| Compound | Space group | System | Method | Result |
|---|---|---|---|---|
| rhombohedral Ba3SrGa3Al3O12Te | R3 | temperature: 300 | Boltzmann equation in PET-MAD, on a structure that the potential relaxed and DFT didn't | relative coherence contribution to the lattice thermal conductivity at room temperature (BTE, machine-learned potential) 26.48 %; four-phonon scattering fraction for heat-carrying phonons at room temperature (BTE, MLIP) 5.9 %; phonon MFP at 50% of cumulative κ_L at room temperature from the Boltzmann transport equation with an MLIP 14.9 nm; lattice thermal conductivity along the a axis at room temperature from the Boltzmann transport equation with a machine learning interatomic potential 1.20 W/m-K; MLIP-based phonon thermal conductivity in the b direction at room temperature from Boltzmann transport theory 1.20 W/m-K; lattice thermal conductivity along the c axis at room temperature (BTE, MLIP) 1.59 W/m-K |
| cubic Sr4Ga4Al3Ge16 | P-43n | - | r2SCAN | cell volume per atom 22.9 Å³/atom |
| cubic Bi2Ge2O7 | Fd-3m | (210)-oriented surface | r2SCAN | surface energy γ 0.65 J m-2 |
| CuPd3O4 | Pnnm | - | Boltzmann equation in r2SCAN+rVV10 | Wigner coherence term as a fraction of the total lattice thermal conductivity at room temperature (r2SCAN, Boltzmann transport) 0.56 %; ⟨Γ/ω⟩ (phonon BTE, r2SCAN, 300 K) 0.43 % |